zinc blende GeSi, point defect Ptᵢ, ordered approximant, 1×10²⁶ neutral defects/m³ by HSE06 (partly with r²SCAN force constants) + T-matrix and Boltzmann transport (remark: the same calculation in r2SCAN missed its lab check; may not be converged in the phonon mesh; from a small supercell, whose images affect the defect strongly; the real, disordered material conducts heat much less well; rough, as an atom is too loosely held to be harmonic) -> LTC at 300 K with a 20 nm boundary MFP 6.95 W m-1 K-1, LTC at 300 K with a 100 nm boundary MFP 12.2 W m-1 K-1, LTC at 300 K with a 1000 nm boundary MFP 17.5 W m-1 K-1
MgO, point defect Pb_Mg, +2 charge state, 1 × 10²⁰ defects per cm³, excluding phonon scattering by free carriers by HSE06 (partly with r²SCAN force constants) + T-matrix and Boltzmann transport (remark: the same calculation in r2SCAN missed its lab check on dopants that give free carriers; the defect's scattering is probably a little low) -> lattice thermal conductivity at 300 K with defect scattering from force-constant changes only 46.6 W m-1 K-1
C in Fd-3m, Sr on C's site, charge +1, 3 unpaired electrons, no free-carrier scattering, 1e20 defects/cm³ by r²SCAN + T-matrix and Boltzmann transport (remark: this method missed its lab check on dopants that give free carriers; leaves out scattering by the defect's spin or reorientation) -> LTC at 300 K with a 20 nm boundary MFP 58.5 W m-1 K-1, LTC at 300 K with a 100 nm boundary MFP 146 W m-1 K-1, LTC at 300 K with a 1000 nm boundary MFP 250 W m-1 K-1
4H-SiC, point defect Nb_Si, 4H structure, k site of the Si sublattice, charge-neutral, 1 unpaired spin, 1E20 defects/cm3, mean over crystal directions by HSE06 (partly with r²SCAN force constants) + T-matrix and Boltzmann transport (remark: the same calculation in r2SCAN missed its lab check; leaves out scattering by the defect's spin or reorientation; rough, as its electronic state depends on the k-points; the force constants are rough) -> LTC at 300 K with a 20 nm boundary MFP 25.5 W m-1 K-1, LTC at 300 K with a 100 nm boundary MFP 52.3 W m-1 K-1, LTC at 300 K with a 1000 nm boundary MFP 77.0 W m-1 K-1
ZnO, point defect Sb_Zn, orientation-averaged, 1E20 defects/cm3, defect charge +2 e, 1 unpaired e⁻, free-carrier scattering not included by r²SCAN + T-matrix and Boltzmann transport (remark: this method missed its lab check on dopants that give free carriers; the defect's scattering is probably a little low; leaves out scattering by the defect's spin or reorientation) -> lattice thermal conductivity at 300 K with defect scattering from force-constant changes only 19.1 W m-1 K-1
AlN, point defect Ti_Al, orientation-averaged, defect charge -1, spin moment 2 μ_B, concentration 1·10²⁰ cm⁻³, neglecting scattering by free electrons and holes by PBEsol (partly with r²SCAN force constants) + T-matrix and Boltzmann transport (remark: the same calculation in r2SCAN missed its lab check on dopants that give free carriers; the defect's scattering is probably a little low; leaves out scattering by the defect's spin or reorientation) -> LTC at 300 K with a 20 nm boundary MFP 27.2 W m-1 K-1, LTC at 300 K with a 100 nm boundary MFP 54.6 W m-1 K-1, LTC at 300 K with a 1000 nm boundary MFP 90.3 W m-1 K-1
ZnInGaO4 in R3m, Sb on Zn's site, ordered model, charge +1, no free-carrier scattering, 1e20 defects/cm³ by r²SCAN + T-matrix and Boltzmann transport (remark: this method missed its lab check on dopants that give free carriers; the defect's scattering is probably a little low; the real, disordered material conducts heat much less well) -> lattice contribution to the thermal conductivity in the c direction at 300 K 8.32 W m-1 K-1
alpha-Al₂O₃, point defect Cᵢ, direction-averaged, q = -2, n_def = 1e20 cm⁻³, carrier-phonon scattering not included by HSE06 (partly with r²SCAN force constants) + T-matrix and Boltzmann transport (remark: the same calculation in r2SCAN missed its lab check on dopants that give free carriers; the defect's scattering is probably a little low) -> phonon thermal conductivity at 300 K including only the defect's force-constant perturbation and not its mass 26.5 W m-1 K-1
ZnSe, point defect Al_Zn, +1 charge state, 1 × 10²⁰ defects per cm³, excluding phonon scattering by free carriers by PBEsol (partly with r²SCAN force constants) + T-matrix and Boltzmann transport (remark: the same calculation in r2SCAN missed its lab check on dopants that give free carriers) -> lattice thermal conductivity at 300 K with defect scattering from the mass difference only 17.2 W m-1 K-1
ZnTe, point defect Si_Zn, neutral, off-site Si, vacancy–interstitial-like, defect concentration 1×10²⁰ cm⁻³ by r²SCAN + T-matrix and Boltzmann transport (remark: this method missed its lab check) -> LTC at 300 K with a 20 nm boundary MFP 2.26 W m-1 K-1, LTC at 300 K with a 100 nm boundary MFP 4.08 W m-1 K-1, LTC at 300 K with a 1000 nm boundary MFP 7.35 W m-1 K-1
β-Ga₂O₃ in #12, point defect Na_Ga, charge-neutral defects at octahedral gallium sites, mean over crystal directions by r²SCAN + T-matrix and Boltzmann transport (remark: this method missed its lab check; rough, as an atom is too loosely held to be harmonic) -> lattice contribution to the thermal conductivity at 300 K with 1 × 10¹⁷ defects per cm³ 18.7 W m-1 K-1, lattice thermal conductivity (LTC) with 1 × 10^18 defects/cm^3 at T = 300 K 18.4 W m-1 K-1, κ_lat(300 K) at a defect concentration of 1×10¹⁹ cm⁻³ 16.5 W m-1 K-1, lattice thermal conductivity at 300 K for a defect concentration of 1 × 10²⁰ cm⁻³ 10.6 W m-1 K-1, k_L (300 K, defect conc. 1e21 cm⁻³) 3.75 W m-1 K-1